Computed values

pristine Ru(0001), reaction Ru(acac)3 → C15H20O6Ru* + H* (by C-H scission; Ru(acac)3 = tris(acetylacetonato)ruthenium) at a full inhibitor layer of acetic acid (bound by AcOH → C2H3O2* + ½ H2; 7.6 per nm²), less one molecule per cell,, 1.57 nm² slab cell, gas phase at 10 Pa / transition-state theory on optB88-vdW//r2SCAN+rVV10 (remark: not checked against measurements; assumes that the H is carried off; with estimated vibrations) / log10 of the net rate per site in s⁻¹, ignoring competing reactions (150 °C): -6.9 / log10 of the net rate per site in s⁻¹, ignoring competing reactions (250 °C): -6.8 / log10 of the net rate per site in s⁻¹, ignoring competing reactions (350 °C): -6.7
β-Si3N4(0001) with 6.0 OH and 6.0 NH per nm², carrying the product of O-H* + Mo(NtBu)2(NMe2)2 → O-Mo(NtBu)2(NMe2)* + HNMe2, reaction Mo(NtBu)2(NMe2)* + H2 → MoH(NtBu)(NHtBu)(NMe2)*, 1.50 nm² cell, gas at 10 Pa / transition-state theory on r2SCAN+rVV10 (remark: not checked against measurements; a lower path may exist; the precursor's own reaction is doubtful; the product can fall back, so it assumes a further step that takes 1 s; the slab has a lower form; with estimated vibrations) / log10 of the net rate per site in s⁻¹, ignoring competing reactions (150 °C): -14.8 / log10 of the net rate per site in s⁻¹, ignoring competing reactions (250 °C): -12.7 / log10 of the net rate per site in s⁻¹, ignoring competing reactions (350 °C): -12.5 / log10 of the net rate per site in s⁻¹, ignoring competing reactions (450 °C): -12.4
hydroxylated monoclinic HfO2(-111), with 2.3 terminal OH and 2.3 bridging OH per nm², reaction RuCp2 → Ru(C5H5)* + C5H5* (RuCp2 = bis(cyclopentadienyl)ruthenium), 1.31 nm² cell / ωB97M-V//r2SCAN+rVV10 (remark: not checked against measurements) / reaction energy (from the separated reactants to the adsorbed products, with the surface annealed): 0.78 eV
pristine W(110), methoxo(methyl)bis(methylcyclopentadienyl)hafnium adsorbed on a full inhibitor layer of butanethiol (bound by BuSH → C4H9S* + ½ H2; 6.1 per nm²), less one molecule per cell,, A = 1.48 nm² per cell / optB88-vdW//r2SCAN+rVV10 (remark: not checked against measurements; the reference layer relaxed to a lower form) / molecular adsorption energy (negative if bound): -0.97 eV
Si0.5Ge0.5(100), with OH on each dimer's Si and H on its Ge, on alternate sides of the row, MoCl5 adsorbed on a full inhibitor layer of (dimethylamino)trimethylsilane (bound by SiMe3(NMe2) + H* → SiC3H9* + C2H7N; 3.3 per nm²), 1.22 nm² cell / transition-state theory on rev-vdW-DF2//r2SCAN+rVV10 (remark: not checked against measurements; one random arrangement of the alloy; with estimated vibrations) / Arrhenius activation energy of molecular desorption (400 °C): 0.54 eV / log10 of the rate constant of molecular desorption in s⁻¹ (250 °C): 11.3 / log10 of the rate constant of molecular desorption in s⁻¹ (400 °C): 12.5 / log10 of the rate constant of molecular desorption in s⁻¹ (550 °C): 13.2
bare TiN(100), reaction Ru(EtCp)(NC4H4) → C11H12NRu* + H* (by C-H scission, on the surface's metal atoms; Ru(EtCp)(NC4H4) = (ethylcyclopentadienyl)(pyrrolyl)ruthenium) at a full inhibitor layer of aniline (bound by aniline → C6H6N* + ½ H2; 4.5 per nm²), 1.78 nm² cell, gas at 10 Pa / transition-state theory on optB88-vdW//r2SCAN+rVV10 (remark: not checked against measurements; from a constrained structure, not a true saddle; the inhibitors move aside, over an unknown barrier; with estimated vibrations) / log10 of the reaction probability per collision (250 °C): -43.3
pristine Cu(111), reaction Si(NCO)4 → Si(NCO)3* + NCO* at a full inhibitor layer of butanethiol (bound by BuSH → C4H9S* + ½ H2; 6.1 per nm²), less one molecule per cell,, A = 1.48 nm² per cell / r2SCAN+rVV10 (remark: not checked against measurements; a higher saddle may lie on the way; from a constrained structure, not a true saddle) / transition-state energy (relative to the separated reactants): 1.88 eV / activation barrier (from the adsorbed state): 2.63 eV / shift of the transition-state energy by the inhibitor (inhibited less uninhibited surface, each at its best site): 1.60 eV
amorphous SiO2 with 4.1 OH per nm², H2O adsorbed on a full inhibitor layer of butanoic acid (bound by nPrCOOH + OH* → C4H7O2* + H2O; 3.4 per nm²), 1.45 nm² cell / transition-state theory on HSE06-D3(BJ)//r2SCAN+rVV10 (remark: r2SCAN+rVV10 missed its lab check on layers' densities and losses; one patch of a glass that a learned potential made; the slab has a lower form) / Arrhenius activation energy of molecular desorption (250 °C): 0.34 eV / log10 of the rate constant of molecular desorption in s⁻¹ (150 °C): 12.0 / log10 of the rate constant of molecular desorption in s⁻¹ (250 °C): 12.8
amorphous Al2O3 with 7.2 OH/nm², reaction O-H* + MoO2Cl2 → O-MoO2Cl* + HCl at a full inhibitor layer of acetylacetone (enol) (bound by Hacac + OH* → C5H7O2* + H2O; 3.6 per nm²), less one molecule per cell,, 1.11 nm² slab cell, gas phase at 10 Pa / transition-state theory on rev-vdW-DF2//r2SCAN+rVV10 (remark: not checked against measurements; from a constrained structure, not a true saddle; one patch of a glass that a learned potential made; the slab has a lower form; the top may be a constrained point on the way into the layer; with estimated vibrations) / log10 of the net rate per site in s⁻¹, ignoring competing reactions (400 °C): -1.8 / log10 of the net rate per site in s⁻¹, ignoring competing reactions (550 °C): -1.7
(110) face of silicon in which every outermost atom carries one hydrogen atom, GeCl4 adsorbed, 1.25 nm² slab cell, gas phase at 10 Pa / transition-state theory on HSE06-D3(BJ)//r2SCAN+rVV10 (remark: not checked against measurements) / log10 of the equilibrium fractional coverage by the intact molecule, ignoring reactions (250 °C): -8.5